First-principles data

Q: What does vdW-DF-C09 give for the (110) surface of WPtNi (space group I4mm) (3.8 Å film) (remark: doubtful: it includes the strain energy of another functional's geometry)?
A: The surface energy per unit area is 3.19 J/m².

Q: What does DFT-HSE06 give for a (100)-oriented surface of Cu<sub>2</sub>SiS<sub>3</sub> (space group Imm2) (10.9 Å thick film)?
A: The surface energy per unit area is 0.25 J/m².

Task: estimate the DFT-r2SCAN result for a (100)-oriented surface of TaMoO<sub>4</sub> (space group I4<sub>1</sub>md) (10.3 Å thick film).
Answer: surface energy per unit area 1.42 J/m²

Q: What does DFT-r2SCAN give for a (11-20)-oriented surface of Ti<sub>2</sub>AlC (space group R3m) (4.5 Å thick film)?
A: The surface energy per unit area is 2.55 J/m².

Task: estimate the rev-vdW-DF2 result for a (111)-oriented surface of cubic Rb2PdI6 (rubidium hexaiodopalladate) (space group Fm-3m, #225) (19.1 Å thick film).
Answer: surface energy per unit area 0.16 J/m²

Task: estimate the DFT-PBEsol result for a (100)-oriented surface of KLiS (space group P4/nmm) (17.1 Å thick film).
Answer: surface energy per unit area 0.47 J/m²

Task: estimate the PET-OMat-S (machine-learned potential) result for a (100)-oriented surface of Ca<sub>2</sub>Ni<sub>2</sub>Zn (space group Immm) (6.1 Å thick film).
Answer: surface energy per unit area 0.89 J/m²

Task: estimate the WC result for the (110) surface of Hf2FeIn (space group P4/mmm) (8.6 Å film) (remark: doubtful: it includes the strain energy of another functional's geometry).
Answer: surface energy per unit area 1.66 J/m²

Q: What does DFT-HSE06 give for a (100)-oriented surface of CoI<sub>2</sub>O<sub>6</sub> (space group P2<sub>1</sub>) (10.8 Å thick film)?
A: The surface energy per unit area is 0.50 J/m².

Q: What does MEAM (force field) give for a (100)-oriented surface of Mn<sub>2</sub>CoNi (space group I-4m2) (3.5 Å thick film)?
A: The surface energy per unit area is 1.78 J/m².

Q: What does DFT-r2SCAN give for the (11-20) surface of CsLiTeCl6 (space group P312) (6.6 Å film)?
A: The surface energy per unit area is 0.20 J/m².

Task: estimate the r2SCAN+D4 result for a (100)-oriented surface of ordered In<sub>0.8</sub>Ga<sub>0.2</sub>As<sub>0.2</sub>Sb<sub>0.8</sub> (space group Imm2) (9.0 Å thick film).
Answer: surface energy per unit area 0.55 J/m²

Q: What does DFT-PBEsol give for a (010)-oriented surface of Rb<sub>2</sub>PdO<sub>2</sub> (space group Cmc2<sub>1</sub>) (5.6 Å thick film)?
A: The surface energy per unit area is 0.34 J/m².

Task: estimate the DFT-r2SCAN result for a (11-20)-oriented surface of RhAl<sub>3</sub>S<sub>6</sub> (space group R-3) (6.0 Å thick film).
Answer: surface energy per unit area 0.61 J/m²

Q: What does r2SCAN+SOC give for a (10-10)-oriented surface of La<sub>3</sub>RhIn<sub>3</sub>Sn<sub>2</sub> (space group P-62m) (19.9 Å thick film) (remark: doubtful: it includes the strain energy of another functional's geometry)?
A: The surface energy per unit area is 0.78 J/m².

Task: estimate the PET-OMat-S (machine-learned potential) result for the (110) surface of Co2NiGa3 (space group P4/mmm) (5.9 Å film).
Answer: surface energy per unit area 1.32 J/m²

Task: estimate the EAM (force field) result for a (101)-oriented surface of Fe<sub>5</sub>PtPd<sub>4</sub> (space group P4/mmm) (10.6 Å thick film).
Answer: surface energy per unit area 1.99 J/m²

Q: What does MACE-MPA-0 (machine-learned potential) give for the (100) surface of BaSrZr2O6 (space group I-42m) (11.6 Å film)?
A: The surface energy per unit area is 0.99 J/m².

Task: estimate the WC result for a (100)-oriented surface of Ni<sub>2</sub>HfGe<sub>2</sub> (space group P4/nmm) (5.6 Å thick film) (remark: doubtful: it includes the strain energy of another functional's geometry).
Answer: surface energy per unit area 1.89 J/m²

Q: What does HISS give for a (0001)-oriented surface of Ag<sub>6</sub>Al (space group R-3) (11.6 Å thick film) (remark: doubtful: it includes the strain energy of another functional's geometry)?
A: The surface energy per unit area is 0.91 J/m².

Q: What does DFT-r2SCAN give for a (10-10)-oriented surface of FeCoSi (space group P-62m) (10.1 Å thick film) (remark: doubtful)?
A: The surface energy per unit area is 2.57 J/m².

Task: estimate the r2SCAN+rVV10+SOC result for the (110) surface of TaRuAu (space group I4mm) (11.7 Å film).
Answer: surface energy per unit area 2.43 J/m²

Task: estimate the DFT-PBEsol result for a (11-20)-oriented surface of O3-type NaTiS<sub>2</sub> (10.4 Å thick film).
Answer: surface energy per unit area 0.64 J/m²

Q: What does DFT-r2SCAN give for a (11-20)-oriented surface of ScNbC<sub>2</sub> (space group P6<sub>3</sub>/mmc) (6.4 Å thick film)?
A: The surface energy per unit area is 2.73 J/m².